We ran rVV10 on NbWS4 in Amm2 and found that its average volume per atom is 19 Å3/atom. When zinc-blende beryllium selenide is calculated with LDA, the average volume per atom is 17 Å3/atom. We ran r2SCAN-L on B2 La1 N1 Rh2 in I4/mmm and found that its average volume per atom is 13 Å3/atom. When RbMgH2F in P4/mmm is calculated with r²SCAN, the average volume per atom is 14 Å3/atom. We ran HSE06 on Ba1 Mg1 Se4 Zr1 in P4/nbm (+2.4% biaxial strain in the (001) plane) and found that its average volume per atom is 34 Å3/atom. We ran r²SCAN on Fe3RuCu2Al6 in I4mm and found that its average volume per atom is 13 Å3/atom. We ran PBEsol on NbRu2RhAl2 in P4mm and found that its average volume per atom is 14 Å3/atom. When Ti4MoPd3 in P4/mmm is calculated with HISS, the average volume per atom is 16 Å3/atom.